{"formula": "WAs", "sg": "I41md", "xc": "r²SCAN", "calculated band-gap energy [eV]": 0.0}
{"formula": "1T-TaS₂", "experimental value": "density 7.16 g/cm³ (1s, x-ray), a = 3.35, c = 5.9 Å (1T)", "xc": "PBE+D3(BJ)", "theoretical density [g cm⁻³]": 7.342, "average nearest-neighbor distance [angstrom]": 2.466, "lattice parameter a [angstrom]": 3.327, "unit-cell edge length c [angstrom]": 5.783, "minimum distance from Ta to any other atom [angstrom]": 2.466}